First-principles data

[DFT (r2SCAN)] orthorhombic TaTi2Li5Si3O15 (space group Cmme, No. 67): ΔH_f = -2.94 eV/atom
[DFT (r2SCAN)] trigonal Hf2N2Se (space group P-3m1, No. 164): ΔH_f = -1.88 eV/atom
[r2SCAN+rVV10] monoclinic ZnCd2Li6Si3Se12 (space group Pc, No. 7): ΔH_f = -0.96 eV/atom
[r2SCAN+rVV10] 3R-NbS2 (space group R3m): ΔH_f = -1.22 eV/atom; vs lab value: NbS2 (phase not stated): formation enthalpy = -356 kJ/mol (298.15 K)
[DFT (r2SCAN)] cubic scandium nickel antimonide Sc4NiSb4 (space group P-43m, No. 215): ΔH_f = -1.03 eV/atom
[DFT (r2SCAN)] rhombohedral zirconium arsenide Zr12As13 (space group R-3m, No. 166): ΔH_f = -1.25 eV/atom
[r2SCAN+rVV10] Bi3SbS6 (space group P21/m): ΔH_f = -0.39 eV/atom
[DFT (r2SCAN)] monoclinic Sc8MgSiS10 (space group C2/m, No. 12): ΔH_f = -1.97 eV/atom
[r2SCAN+U] monoclinic sodium chromium molybdenum oxide NaCrMo2O8 (space group C2/c, No. 15): ΔH_f = -2.10 eV/atom
[DFT (r2SCAN)] rhombohedral Ho14Si4As13 (space group R-3m, No. 166), spin-unpolarized: ΔH_f = -1.52 eV/atom
[DFT (r2SCAN)] tetragonal intermetallic CaPt2Al2 (space group I4/mmm, No. 139): ΔH_f = -1.11 eV/atom
[DFT (r2SCAN)] HfGe2 (space group C2/m): ΔH_f = -0.35 eV/atom